DFT results

With PBEsol on r2SCAN geometries, we obtain for substitutional gallium on an molybdenum site in a-Mo2C (mean across local environments, one per site) (remark: not checked against measurements; a learned potential made the glass; only 1 site gave a value; sites were chosen for an easy hop of the host's atom) a barrier to hop into a neighbouring Mo vacancy of 0.65 eV and an activation energy of the vacancy hop relative to Mo's own (barrier difference less binding) of -0.21 eV.
With RPBE on r2SCAN geometries, we obtain for P on Mo's site in amorphous Mo2C (mean over sites) (remark: not checked against measurements; a learned potential made the glass; some hops end in hardly any well; some hops don't start from their lowest state; sites were chosen for an easy hop of the host's atom) a barrier to hop into a neighbouring Mo vacancy of 0.95 eV.
With PBEsol on r2SCAN geometries, we obtain for substitutional niobium on an molybdenum site in a-MoN (mean across local environments, one per site) (remark: not checked against measurements; a learned potential made the glass; sites were chosen for an easy hop of the host's atom) a barrier to hop into a neighbouring Mo vacancy of 0.90 eV.